Calculations on tetraisopropoxohafnium adsorbed on a full inhibitor layer of bis(dimethylamino)dimethylsilane (bound by SiMe2(NMe2)2 + H* → SiC4H12N* + C2H7N; 2.1 per nm²), less one molecule per cell, on amorphous SiO2 with 4.1 OH per nm² (1.45 nm² cell) with transition-state theory on rev-vdW-DF2//r2SCAN+rVV10 (remark: not checked against measurements; crowded by its periodic images; one patch of a glass that a learned potential made; the reference layer relaxed to a lower form; the slab has a lower form; with estimated vibrations) yield an Arrhenius desorption activation energy of the intact molecule at 250 °C of 0.97 eV, a log10 of the molecular desorption rate constant in s⁻¹ at 150 °C of 8.3, a log10 of the molecular desorption rate constant in s⁻¹ at 250 °C of 10.5 and a log10 of the molecular desorption rate constant in s⁻¹ at 350 °C of 12.0.

Calculations on RuO4 adsorbed on bare Pt(111) slab (1.07 nm² cell) with transition-state theory on r2SCAN+rVV10 (remark: a structure isn't fully relaxed; its electronic state is in doubt) yield an Arrhenius desorption activation energy of the intact molecule at 250 °C of 2.28 eV, a log10 of the frequency factor for molecular desorption in s⁻¹ at 250 °C of 16.4, a log10 of the molecular desorption rate constant in s⁻¹ at 150 °C of -10.8, a log10 of the molecular desorption rate constant in s⁻¹ at 250 °C of -5.6, a log10 of the molecular desorption rate constant in s⁻¹ at 350 °C of -2.1 and a log10 of the molecular desorption rate constant in s⁻¹ at 450 °C of 0.4.

With transition-state theory on optB88-vdW//r2SCAN+rVV10, we obtain for trichloro(cyclopentadienyl)hafnium adsorbed on amorphous HfO2 with 6.7 OH per nm² (1.19 nm² cell) (remark: not checked against measurements; one patch of a glass that a learned potential made) an Arrhenius desorption activation energy of the intact molecule at 250 °C of 2.07 eV, a log10 of the molecular desorption rate constant in s⁻¹ at 150 °C of -5.5, a log10 of the molecular desorption rate constant in s⁻¹ at 250 °C of -0.7, a log10 of the molecular desorption rate constant in s⁻¹ at 350 °C of 2.4 and a log10 of the molecular desorption rate constant in s⁻¹ at 450 °C of 4.7.

With transition-state theory on rev-vdW-DF2//r2SCAN+rVV10, we obtain for hexanethiol adsorbed on bare Mo(110) slab (1.12 nm² cell) (remark: this method missed its lab check on desorption) an Arrhenius desorption activation energy of the intact molecule at 250 °C of 1.98 eV, a log10 of the molecular desorption rate constant in s⁻¹ at 150 °C of -5.1, a log10 of the molecular desorption rate constant in s⁻¹ at 250 °C of -0.5, a log10 of the molecular desorption rate constant in s⁻¹ at 350 °C of 2.5 and a log10 of the molecular desorption rate constant in s⁻¹ at 450 °C of 4.7.

Calculations on H2O adsorbed on a full inhibitor layer of HCOOH (bound by HCOOH + NH2* → CHO2* + NH3; 4.3 per nm²) on amorphous Si₃N₄ surface with 4.3 NH₂ nm⁻² and 4.3 NH nm⁻² (1.16 nm² cell) with transition-state theory on HSE06-D3(BJ)//r2SCAN+rVV10 (remark: r2SCAN+rVV10 missed its lab check on layers' densities and losses; one patch of a glass that a learned potential made; the slab has a lower form) yield an Arrhenius desorption activation energy of the intact molecule at 250 °C of 0.36 eV, a log10 of the molecular desorption rate constant in s⁻¹ at 150 °C of 11.2, a log10 of the molecular desorption rate constant in s⁻¹ at 250 °C of 12.1, a log10 of the molecular desorption rate constant in s⁻¹ at 350 °C of 12.6 and a log10 of the molecular desorption rate constant in s⁻¹ at 450 °C of 13.0.

Calculations on (1-ethyl-1,4-cyclohexadiene)(ethylbenzene)ruthenium adsorbed on a full inhibitor layer of pyridine (bound by pyridine → pyridine*; 2.5 per nm²) on bare Ru(0001) slab (1.57 nm² cell) with transition-state theory on rev-vdW-DF2//r2SCAN+rVV10 (remark: not checked against measurements; with estimated vibrations) yield an Arrhenius desorption activation energy of the intact molecule at 250 °C of 0.79 eV, a log10 of the molecular desorption rate constant in s⁻¹ at 150 °C of 9.6, a log10 of the molecular desorption rate constant in s⁻¹ at 250 °C of 11.4 and a log10 of the molecular desorption rate constant in s⁻¹ at 350 °C of 12.6.

Calculations on MoF6 adsorbed on bare cubic TaN(100), distorted (1.54 nm² cell) with transition-state theory on optB88-vdW//r2SCAN+rVV10 (remark: not checked against measurements; a structure isn't fully relaxed; its electronic state is in doubt; the ideal slab's distortion is peculiar to this cell) yield an Arrhenius desorption activation energy of the intact molecule at 250 °C of 5.01 eV, a log10 of the molecular desorption rate constant in s⁻¹ at 150 °C of -41.3, a log10 of the molecular desorption rate constant in s⁻¹ at 250 °C of -29.9, a log10 of the molecular desorption rate constant in s⁻¹ at 350 °C of -22.1 and a log10 of the molecular desorption rate constant in s⁻¹ at 450 °C of -16.6.

Calculations on Mo(CO)6 adsorbed on a full inhibitor layer of methanethiol (bound by MeSH + OH* → CH3S* + H2O; 4.5 per nm²), less one molecule per cell, on a-Al₂O₃ slab with 7.2 surface OH per nm² (1.11 nm² cell) with transition-state theory on rev-vdW-DF2//r2SCAN+rVV10 (remark: not checked against measurements; one patch of a glass that a learned potential made; the slab has a lower form; with estimated vibrations) yield an Arrhenius desorption activation energy of the intact molecule at 250 °C of 0.44 eV, a log10 of the molecular desorption rate constant in s⁻¹ at 150 °C of 11.2, a log10 of the molecular desorption rate constant in s⁻¹ at 250 °C of 12.2 and a log10 of the molecular desorption rate constant in s⁻¹ at 350 °C of 12.9.

Calculations on MoOCl4 adsorbed on a full inhibitor layer of aniline (bound by aniline → C6H6N* + ½ H2; 2.0 per nm²) on bare W(110) (1.48 nm² cell) with transition-state theory on optB88-vdW//r2SCAN+rVV10 (remark: not checked against measurements; with estimated vibrations) yield an Arrhenius desorption activation energy of the intact molecule at 400 °C of 5.01 eV, a log10 of the molecular desorption rate constant in s⁻¹ at 250 °C of -30.3, a log10 of the molecular desorption rate constant in s⁻¹ at 400 °C of -19.5 and a log10 of the molecular desorption rate constant in s⁻¹ at 550 °C of -12.7.

Calculations on H2 adsorbed on a-TiO₂ (OH coverage 4.1 nm⁻²) after Ru(dmbd)(CO)₃(g) → Ru(dmbd)(CO)₂(ads) + CO(g) (1.46 nm² cell) with transition-state theory on optB88-vdW//r2SCAN+rVV10 (remark: not checked against measurements; one patch of a glass that a learned potential made) yield an Arrhenius desorption activation energy of the intact molecule at 250 °C of 0.15 eV, a log10 of the molecular desorption rate constant in s⁻¹ at 150 °C of 11.7, a log10 of the molecular desorption rate constant in s⁻¹ at 250 °C of 12.1, a log10 of the molecular desorption rate constant in s⁻¹ at 350 °C of 12.3 and a log10 of the molecular desorption rate constant in s⁻¹ at 450 °C of 12.4.

Calculations on 3-hexyne adsorbed on bare TiN(100) (1.16 nm² cell) with transition-state theory on rev-vdW-DF2//r2SCAN+rVV10 (remark: not checked against measurements) yield an Arrhenius desorption activation energy of the intact molecule at 250 °C of 0.71 eV, a log10 of the molecular desorption rate constant in s⁻¹ at 150 °C of 9.4, a log10 of the molecular desorption rate constant in s⁻¹ at 250 °C of 11.1, a log10 of the molecular desorption rate constant in s⁻¹ at 350 °C of 12.2 and a log10 of the molecular desorption rate constant in s⁻¹ at 450 °C of 12.9.

With transition-state theory on rev-vdW-DF2//r2SCAN+rVV10, we obtain for MoCl5 adsorbed on a full inhibitor layer of aniline (bound by aniline → C6H6N* + H*; 4.5 per nm²) on bare C54-TiSi2(001) (1.57 nm² cell) (remark: not checked against measurements; the adsorbed precursor is ionized, so this holds only at about one per cell; the slab has a lower form; with estimated vibrations) an Arrhenius desorption activation energy of the intact molecule at 400 °C of 0.67 eV, a log10 of the molecular desorption rate constant in s⁻¹ at 250 °C of 10.4, a log10 of the molecular desorption rate constant in s⁻¹ at 400 °C of 11.9 and a log10 of the molecular desorption rate constant in s⁻¹ at 550 °C of 12.7.

With transition-state theory on ωB97M-V//r2SCAN+rVV10, we obtain for tricarbonyl(trimethylenemethane)ruthenium adsorbed on AlN(0001), with NH2 on three in four of the top Al atoms and NH3 on the rest (1.00 nm² cell) (remark: not checked against measurements; the polar slab has an unscreened field) an Arrhenius desorption activation energy of the intact molecule at 250 °C of 0.44 eV, a log10 of the molecular desorption rate constant in s⁻¹ at 150 °C of 11.6 and a log10 of the molecular desorption rate constant in s⁻¹ at 250 °C of 12.7.